First-principles data

We ran r²SCAN on r²SCAN+rVV10 geometries on an O atom (in C6H20HfN3O3Zr; bonded to H, Hf and Zr) of the adsorbed product of the step Hf-O-H* + Zr(NMe2)4 → Hf-O-Zr(NMe2)3* + HNMe2 (earlier: HfCl4 binds at O-H and loses Cl as HCl, then H2O replaces the grafted group's Cl with OH, releasing HCl (three times)) on α-cristobalite SiO2(101) surface with 4.9 single silanol groups per nm² (coverage 0.61 per nm²) (remark: the product may have lower forms) and found that its Bader charge of O (ground state) is -1.33 e, its Bader charge of O (with the core hole, counting its charge) is -0.82 e and its adsorbate's gain of Bader electrons with the core hole (which overstates the charge transfer) is 0.13.